Computed values

PBEsol run on Sc3GeN (Pm-3m) finished: frequency of the lowest Γ-point optical mode (negative values denote imaginary frequencies) = 139.2 cm^-1
r2SCAN+D3(BJ) run on C14H8AuSb6O2 (P-1, No. 2), under 3 GPa pressure finished: mean density of states in a window of roughly ±0.4 eV centred on E_F = 0.091 states/eV per atom
PBEsol+DMFT run on HfNbS4 (P-3m1, No. 164), uniaxial strain ε = +0.8% along [1-100] finished: long-time d-shell moment in the paramagnet (maximum over sites) = 0.230 Bohr magnetons, maximum equal-time d-shell moment = 1.684 Bohr magnetons, quasiparticle mass enhancement 1/Z = 1.171
HSE06 run on VGeO4 (I41md, No. 109) finished: magnetic moment = 0.17 μ_B/atom